DFT results

| formula | symmetry | case | observed | method | remark | result |
|---|---|---|---|---|---|---|
| CsCdBi intermetallic | P4/nmm, no. 129 | +3.6% shear strain between [100] and [001] | - | r2SCAN+SOC | - | density of electronic states g(E) within roughly 0.2 eV on either side of the Fermi level 0.119 states/eV per atom |
| cesium silver tin chloride CsAgSnCl6 | P312, no. 149 | +4.5% shear strain between [11-20] and [1-100] | - | evGW0@r2SCAN | - | computed min. direct gap 4.976 eV |
| beta-Nb2C | - | - | - | PET-OMAD-S (machine-learned potential) | without LO-TO splitting | highest optical phonon frequency at Γ 620 cm^-1 |
| Sc2MgCAs | P4/mmm, no. 123 | - | - | SevenNet-0 (machine-learned potential) | - | atomic volume 17 Å³ per atom |
| zirconium ruthenium silicide ZrRu2Si | Fm-3m, no. 225 | at 1.5 GPa | - | GGA-PBEsol | - | lowest zone-centre optic mode frequency (negative when imaginary) 222.4 cm^-1; lattice thermal conductivity (κ_xx + κ_yy + κ_zz)/3 at 300 K 15.83 W/m·K; average lattice thermal conductivity of the isotopically pure crystal at 300 K 17.76 W/m·K |
| ordered YZn2Al1.5Ga0.5 | C222, no. 21 | - | - | GGA-PBEsol | - | density of electronic states g(E) within roughly 0.4 eV on either side of the Fermi level 0.264 states/eV per atom; Voigt–Reuss–Hill shear modulus 56.33 GPa; Hill-averaged Young's modulus 139.6 GPa; highest Γ-point phonon frequency of the simulation cell 329.8 cm^-1; energy of mixing ΔE_mix (reference states: YZn2Ga2 and YZn2Al2, both in space group I4/mmm) -1.357 meV atom⁻¹; Voigt-Reuss-Hill Poisson ratio ν_VRH 0.239 |
| SnPb5S5Te | P3m1, no. 156 | - | - | r2SCAN+rVV10 | without LO-TO splitting | highest optical phonon frequency at Γ 245 cm^-1 |
| CuAl3As2Se2 | P-4m2 | - | - | GGA-PBEsol | - | electron band mass 0.12 m_0 |
| ordered K1.5Rb0.5GeAs2 | Cm, no. 8 | +1% uniaxial strain along [100] | - | GGA-PBEsol | doubtful | average electronic part of the relative permittivity 7.182; long-wavelength index of refraction (isotropic average) 2.680 |
| manganese silicide MnSi2 | P6_422, no. 181 | on the lattice of VSi2 | - | GGA-PBEsol | - | density of electronic states g(E) within roughly 0.2 eV on either side of the Fermi level 0.410 states/eV per atom; spin polarization near E_F 94.93 %; largest atomic spin magnetic moment 1.115 μ_B |
| AlB2-type ScB2 | P6/mmm, no. 191 | +1.5% uniaxial strain along [0001] | unstrained ScB2 (P6/mmm): band gap 0 eV (a metal, no gap) | HSE06 | - | computed bandgap 0.0 eV |
| Cu2BaSiS4 | I-42m, no. 121 | - | - | MACE-MPA-0 (machine-learned potential) | - | atomic volume 21 Å³ per atom |